Simulation summary

r²SCAN predicts that Pd5Au2Cu (I4/mmm) has a N(E) within ~0.2 eV of E_F of 0.878 states/eV per atom.

HISS predicts that Ta2W5 (R-3m) has a N(E) within ~0.2 eV of E_F of 0.286 states/eV per atom.

HSE06 predicts that CaEuFe4Si4 (Cmmm) (-3% biaxial strain in the (010) plane, other dimensions held) has a N(E) within ~0.2 eV of E_F of 0.308 states/eV per atom, a spin polarisation in the vicinity of the Fermi level of 25.81 % and a highest spin moment of any atom of 6.837 μB.

BLYP gives SrLaZn2Si2 (P-3m1) (+0.75% biaxial strain in the (0001) plane) a N(E) within ~0.2 eV of E_F of 0.405 states/eV per atom, an energy difference ΔE with respect to the unstrained lattice of 1.227 meV/atom and an average in-plane stress (tensile positive) of 1.038 GPa.

LDA predicts that MgZnInAl2 (I4mm) has a N(E) within ~0.2 eV of E_F of 0.256 states/eV per atom.

PBEsol gives LaZrAgN (Cmcm) (+1% (100) biaxial strain) a N(E) within ~0.2 eV of E_F of 0.642 states/eV per atom, an energy difference ΔE with respect to the unstrained lattice of 2.211 meV/atom and an average in-plane stress (tensile positive) of 2.042 GPa.

optB86b-vdW gives TiFePt2 (I4/mmm) a N(E) within ~0.2 eV of E_F of 0.614 states/eV per atom, a mean magnitude of the group velocity on the Fermi surface of 4.006 10⁵ m/s, a spin polarisation in the vicinity of the Fermi level of -31.34 % and a highest spin moment of any atom of 2.540 μB.

rVV10 gives SnReSe4 (C2/m) a N(E) within ~0.2 eV of E_F of 0.614 states/eV per atom, a spin polarisation in the vicinity of the Fermi level of 32.69 % and a highest spin moment of any atom of 0.951 μB.

PBEsol+SOC gives Mn2HgS2Te (I-4m2) (remark: not the ground state) a N(E) within ~0.2 eV of E_F of 0.373 states/eV per atom, a highest spin moment of any atom of 4.192 μB and a magnitude of the largest atomic orbital magnetic moment of 0.018 μB.

AM05 gives La3Li2Sn2 (Immm) (-1.2% (001) biaxial strain) a N(E) within ~0.2 eV of E_F of 1.044 states/eV per atom.

PBEsol gives NiB4 (R-3m) a N(E) within ~0.2 eV of E_F of 0.175 states/eV per atom.

MGGAC gives FeCo3Al2 (P4/mmm) (under uniaxial strain of +0.5% in the [001] direction) a N(E) within ~0.2 eV of E_F of 0.222 states/eV per atom and a highest spin moment of any atom of 3.032 μB.

HSE06 gives Y4AsP2Se (P2/m) a N(E) within ~0.2 eV of E_F of 0.197 states/eV per atom, a modulus of rigidity (Hill average) of 61.12 GPa, a Young's modulus (Voigt–Reuss–Hill average) of 148.7 GPa, a VRH Poisson's ratio of 0.217, a polycrystalline longitudinal sound velocity of 5.768 km/s and an aggregate shear-wave velocity V_S of 3.469 km/s.

PBEsol+SOC gives La3Ni2N3P2 (I4/mmm) a N(E) within ~0.2 eV of E_F of 0.321 states/eV per atom.

PBEsol predicts that SnTi3C2Se2 (P3m1) (pressure: 4 GPa) has a N(E) within ~0.2 eV of E_F of 0.362 states/eV per atom.

rVV10 gives TiMoS2Se2 (P3m1) a N(E) within ~0.2 eV of E_F of 0.322 states/eV per atom.